DFT results

compound & symmetry & system & theory & remark & result \\
\hline
ordered Ga$_{0.25}$Al$_{0.75}$N & P-43m & ε$_{biax}$ = -2% in the (001) plane & DFT (PBE) & - & atomic volume 11 Å^3/atom \\
Sr$_3$ZrTi$_2$O$_9$ & P4/mmm & - & DFT (PBE) & - & formation enthalpy -3.2 eV/atom \\
Hf$_2$TiSe$_6$ & P-3m1 & - & rev-vdW-DF2 & - & formation enthalpy -1.3 eV/atom \\
Fe$_3$PdNi$_2$ & C2/m & ε$_{biax}$ = +2% in the (001) plane & DFT (PBEsol) & - & maximum first-shell bond length around palladium 2.638 Å; ε$_⊥$ (normal to the (001) plane) -1.661 % \\
MgMn$_2$O$_4$ & Cmc2$_1$ & - & WC & - & largest atomic spin magnetic moment 3.374 μB \\
Mg$_3$Sb$_2$ & P-3m1 & ε$_{biax}$ = -2.25% in the (0001) plane & MACE-MPA-0+D3(BJ) (machine-learned potential) & without LO-TO splitting & ω$_{max}$(Γ) 264 1/cm \\
ordered Ge$_{1.5}$Si$_{1.5}$N$_4$ & Pm & - & DFT (PBEsol) & - & electron band mass 0.36 m0 \\
BaCaNb2O6 & P4/mmm & +1.5% biaxial strain in the (110) plane & DFT (PBEsol) & - & density of states N(E) averaged over approximately E$_F$ ± 0.2 eV 0.254 states/eV per atom; strain energy 4.885 meV/atom; average of the two in-plane principal stresses (tension taken as positive) 4.209 GPa \\